At the r2SCAN level, Sc₈AsP₃Te₃ (R3̄m) shows a DOS at the Fermi level (SOC included) of 0.50 per eV per atom.
According to r2SCAN+U, Cu2NiTeO6 (I212121) has an EFG Vzz (Te) of -3.14 ×10²¹ V/m² and an EFG asymmetry parameter η at the Te site of 0.38.
According to r2SCAN+rVV10, C₁₈H₁₄Cl₂CoN₄ (Pc) has an average Co Bader charge of 1.21 e, an average C Bader charge of 0.12 e, an average N Bader charge of -0.87 e, an average H Bader charge of 0.10 e and an average Cl Bader charge of -0.69 e.
According to r2SCAN, Hf₃IrPd₂Al₃ (P6̄2m) has a shortest Ir–Al distance of 2.55 Å, a shortest Pd–Al distance of 2.65 Å and a shortest Hf–Ir distance of 2.80 Å.
According to r2SCAN, BaCuTe₂O₇ (Ama2) has an average spin moment ms per Cu site including the moments it induces of 1 Bohr magnetons.
At the r2SCAN+rVV10 level, C₁₈H₃₀Ag₆N₄O₁₈S₂ (P1̄) shows a B/G of 2.87, a longitudinal wave speed cL of 3.57 km s⁻¹, a shear sound velocity of 1.74 km s⁻¹, a Debye-averaged speed of sound of 1.96 km s⁻¹, a characteristic Debye temperature Θ of 275 K and a minimum lattice contribution to the thermal conductivity of 0.87 W/mK.
According to r2SCAN shifted to the HSE06 gap, HgSnTeO₆ (P3̄1c) has a refractive index perpendicular to the c axis at 589 nm of 2.11 and a refractive index at 589 nm for light polarized along c of 2.09.
According to r2SCAN, Sc₉Mg₅Ni₄ (P4/mmm) has an ε2 at 0.5 eV excluding the intraband (Drude) term of 114, an ε2 at 0.75 eV excluding the intraband (Drude) term of 47, an ε2 at 1 eV excluding the intraband (Drude) term of 35, an ε2 at 1.25 eV excluding the intraband (Drude) term of 26, an ε2 at 1.5 eV excluding the intraband (Drude) term of 18 and an ε2 at 2 eV excluding the intraband (Drude) term of 14.
According to r2SCAN+U, CaCu2V2O8 (P21/c) has a formation energy from the elements of -2.1 eV per atom.
According to r2SCAN, Hf₃Zr₃MnTe₂ (P6̄2m) has a volume per atom of 21 Å³ per atom.
According to r2SCAN, MoCrMn (Imma) has an abs(CQ) for Cr of 6.47 MHz, a max. NQR freq. (Cr) of 3.43 MHz, an EFG Vzz (Mn) of 1.05 ×10²¹ V/m², an EFG asymmetry parameter η at the Mn site of 0.78, an abs(CQ) for Mn of 8.41 MHz and a max. NQR freq. (Mn) of 2.31 MHz.
At the HSE06 level, AlCr₄Se₈ (F4̄3m) shows a calculated Eg (one spin channel) of 1.73 eV.
According to r2SCAN+U, fluorite UO₂ has an average U Bader charge of 2.63 e and an average O Bader charge of -1.32 e.
At the r2SCAN level, Y₂PdGa (Amm2) shows an average Y Bader charge of 1.60 e, an average Pd Bader charge of -1.77 e and an average Ga Bader charge of -1.43 e.
At the r2SCAN level, Pt₇BiSb₂ (I4/mmm) shows an average Pt Bader charge of -0.44 e, an average Bi Bader charge of 1.00 e and an average Sb Bader charge of 1.04 e.
At the r2SCAN level, FeRh₂Zn (Fm3̄m) shows a CIE 1976 lightness of 83, a redness (a*) of 0.00, a CIELAB b* of -2 and a chroma C* of 2.
At the r2SCAN shifted to the HSE06 gap level, Cu2ZnSiTeSe3 (Cm) shows a refractive index along the b axis at 589 nm of 3.12, a refractive index for 589 nm light polarised at an angle of 6° to the a-axis of 3.20 and a refractive index approximately perpendicular to (001) at a wavelength of 589 nm of 3.36.
According to r2SCAN, Cu4Au2Al (Cmmm) has a ρλ product along the least favorable axis of 13.1 ×10⁻¹⁶ Ω m².
According to HSE06, CaTaWO₆ (P4₂nm) has a magnitude of the largest W magnetic moment within atomic spheres of 0.42 Bohr magnetons.
At the r2SCAN level, Ca₂IrAgC (P4/mmm) shows a volume per atom of 20 Å³ per atom.
At the r2SCAN level, Na₂MgHfSe₄ (P2/m) shows a hole effective mass along b of 0.44 m0, an effective mass of holes at 2° to the a-axis of 1.0 m0 and an effective hole mass along a direction tilted 2° from the normal to the a–b plane of 5.5 m0.
According to r2SCAN, CoAl₆ (Cmcm) has a wavelength of the reflectance dip of 460 nm and a dip reflectivity R_dip of 64 %.
According to r2SCAN+U, Li3PuCl7 (Cm) has a convex hull distance ΔE_hull of 41 meV per atom and a crystallographic density Dx of 3.01 g/cm^3.
According to r2SCAN + spin-orbit coupling, RbK₂AlP₂ (Ibam) has a SOC-induced valence-band spin splitting of 0.00 meV, a spin-splitting parameter α of the valence band of 0.00 eV Å, an energy separation of the spin-split conduction bands of 0.00 meV and a conduction-band spin-splitting coefficient α of 0.00 eV Å.